First-principles data

Al2N3Sc [#186] | DFT-r2SCAN | static dielectric constant: 10.1
CsCl-type RbI [Pm-3m] | DFT-PBE | static dielectric constant: 9.6; vs experiment: RbI (NaCl type, Fm-3m): static permittivity = 5
GeO4Si [#65], ε_[001] = -1.5%, uniaxial | DFT-PBE | static dielectric constant: 13.7
CdZnS2 [P3m1], -3% biaxial strain in the (0001) plane | DFT-r2SCAN | static dielectric constant: 8.7
Cl2CsNa [#166] | DFT-PBE | static dielectric constant: 7.8
HfNiSi [F-43m], +1.5% biaxial strain in the (001) plane | DFT-PBEsol (remark: doubtful) | static dielectric constant: 24.6
beta-Ag2HgI4, +2.4% isotropic strain within the (001) plane | DFT-PBEsol (remark: doubtful) | static dielectric constant: 9.1
B1 MgS, +2% isotropic strain within the (001) plane | DFT (LDA) | static dielectric constant: 16.3; vs experiment: unstrained MgS (rock salt, Fm-3m): static permittivity = 11
Rb2SiF6 [Fm-3m] | DFT-PBEsol | static dielectric constant: 5.4
sapphire (Al2O3), -1.2% isotropic strain within the (0001) plane | DFT-PBE | static dielectric constant: 10.3; vs experiment: unstrained Al2O3 (R-3c): static permittivity = 10 (substrate, at 10 GHz)
Na3CaYSe4 [P-43m] | DFT-PBEsol | static dielectric constant: 7.6
AsClCuP [#156] | PBE+D3(BJ) (remark: doubtful) | static dielectric constant: 25.4
SnSiO4 [F-43m], on the lattice of TiSiO4 | DFT-PBEsol | static dielectric constant: 4.9
lonsdaleite Si, -1.5% isotropic strain within the (0001) plane | DFT-PBEsol (remark: doubtful) | static dielectric constant: 13.4; vs experiment: unstrained Si (diamond structure, Fd-3m): static permittivity = 11.9 (298 K)
MgO3Ti [#99] | DFT-PBEsol | static dielectric constant: 14.5; vs experiment: MgO3Ti (R-3): static permittivity = 17
BaCaMg4As4 [P2/m], -2.4% biaxial strain in the (001) plane, other dimensions held | DFT-PBEsol (remark: doubtful) | static dielectric constant: 15.5
AlCl3 [#12] | PBE+D3(BJ) | static dielectric constant: 5.6
Li5SbO5 [C2/m], -3% uniaxial strain along [001] | DFT-PBEsol | static dielectric constant: 10.8
Ga2Al3P4As [R3m] | DFT-r2SCAN | static dielectric constant: 10.5
tetragonal F2Mg | DFT-PBEsol | static dielectric constant: 5.3; vs experiment: static permittivity = 5.5
2H-AlAuO2 [#194] | DFT-PBEsol | static dielectric constant: 13.0
N2SiZn [#160] | PBE+D3(BJ) (remark: doubtful) | static dielectric constant: 10.8
2H-SiC [P63mc], -1% uniaxial strain along [1-100] | DFT-PBE | static dielectric constant: 10.5; vs experiment: unstrained SiC (phase not stated): static permittivity = 10.1 (298 K)
Be4SSe3 [#215], -3% isotropic strain within the (111) plane | DFT-PBE | static dielectric constant: 7.5